First-principles data

## Al2 As3 In4 Sb3 (space group P-4m2), (001)-plane biaxial strain: -2.4%
GGA-PBEsol results
reflectance at 589 nm: 40.48 %
refractive index at 589 nm: 4.149
refractive index at 193 nm: 0.842
extinction coefficient at 193 nm: 2.142

## SnMoSe4 (space group Cm)
LDA results
reflectance at 589 nm: 42.86 %
refractive index at 589 nm: 2.808
extinction coefficient at 589 nm: 2.271
refractive index at 193 nm: 1.072
extinction coefficient at 193 nm: 2.098

## S3 Zr2 (space group C2/m), uniaxially strained by -2.25% along [100], zero transverse strain
GGA-PBEsol results
reflectance at 589 nm: 30.95 %
refractive index at 589 nm: 1.899
extinction coefficient at 589 nm: 1.611
refractive index at 193 nm: 2.265
extinction coefficient at 193 nm: 2.016

## Fe1 In1 Sc2 (space group P4/mmm)
GGA-PBEsol results
reflectance at 589 nm: 52.23 %
refractive index at 589 nm: 3.639
extinction coefficient at 589 nm: 2.992
refractive index at 193 nm: 0.906
extinction coefficient at 193 nm: 2.097

## NbWPd8 (space group P4/m)
r²SCAN results
reflectance at 589 nm: 61.97 %
extinction coefficient at 589 nm: 4.116
refractive index at 193 nm: 0.872
extinction coefficient at 193 nm: 2.089

## Al1 Fe4 Si3 (space group P4/mmm), (100) in-plane biaxial strain of -2.4%, no out-of-plane cell relaxation
GGA-PBEsol results
reflectance at 589 nm: 52.99 %
refractive index at 589 nm: 3.515
extinction coefficient at 589 nm: 3.086
refractive index at 193 nm: 3.100
extinction coefficient at 193 nm: 1.767

## Ag2 Hg1 S3 Se1 Sn1 (space group Pm)
MS0 results
reflectance at 589 nm: 20.90 %
extinction coefficient at 589 nm: 0.608
refractive index at 193 nm: 1.987
extinction coefficient at 193 nm: 1.593

## Co2PdGeSi2 (space group P4/mmm), at 12 GPa
r²SCAN results
reflectance at 589 nm: 52.46 %
refractive index at 589 nm: 2.523
extinction coefficient at 589 nm: 2.970
refractive index at 193 nm: 2.817
extinction coefficient at 193 nm: 2.286

## TiSe5 (space group Cmcm), +2.4% biaxial strain in the (010) plane
rev-vdW-DF2 results
reflectance at 589 nm: 43.29 %
refractive index at 589 nm: 2.546
refractive index at 193 nm: 1.184
extinction coefficient at 193 nm: 1.268

## Bi2 P1 Ti6 (space group P-62m)
LDA results
reflectance at 589 nm: 47.88 %
refractive index at 589 nm: 3.056
extinction coefficient at 589 nm: 2.646
refractive index at 193 nm: 1.361
extinction coefficient at 193 nm: 2.418

## C2 La2 Mg1 (space group I4/mmm)
r²SCAN results
reflectance at 589 nm: 38.01 %
refractive index at 589 nm: 2.543
extinction coefficient at 589 nm: 1.964
refractive index at 193 nm: 1.693
extinction coefficient at 193 nm: 1.343

## Ru2Si (space group P-62m)
TM results
reflectance at 589 nm: 63.47 %
refractive index at 589 nm: 2.793
extinction coefficient at 589 nm: 4.024
refractive index at 193 nm: 1.811
extinction coefficient at 193 nm: 1.935

## O3 Si1 Zn1 (space group Pnma), in the unit cell of ZnGeO3
HSE06+BSE results
reflectance at 589 nm: 11.19 %
refractive index at 589 nm: 2.005
measured: unstrained O3 Si1 Zn1 (amorphous): refractive index = 1.65 (at 589 nm)

## Nb3W4Mo (space group P4/mmm), -2% uniaxial strain along [110]
r²SCAN results
reflectance at 589 nm: 56.94 %
refractive index at 589 nm: 3.306
extinction coefficient at 589 nm: 3.488
refractive index at 193 nm: 1.101
extinction coefficient at 193 nm: 3.392

## AuZn2Pb (space group P4/mmm)
TASK results
reflectance at 589 nm: 85.06 %
refractive index at 589 nm: 1.582
extinction coefficient at 589 nm: 5.973
refractive index at 193 nm: 0.735
extinction coefficient at 193 nm: 1.760

## Al12 Nb1 Ti3 (space group Im-3m)
LAK results
reflectance at 589 nm: 43.73 %
refractive index at 589 nm: 2.962
extinction coefficient at 589 nm: 2.315
refractive index at 193 nm: 1.521
extinction coefficient at 193 nm: 3.199